C (space group Fd-3m), Mg on C's site next to a vacancy of C, charge -1, spin 3/2, about C2h symmetry, nucleus: C with 4 C at 1.50 to 1.55 Å, 1.5 Å from the atom with the most spin, mean of 4 alike by DD-PBE0 on HSE06 geometries (remark: the ground state is unsure) → isotropic HFCC for ¹³C -4.02 MHz, b(¹³C) (where A∥ = a + 2b) 0.62 MHz, Voronoi spin population of the atom 0.005 electrons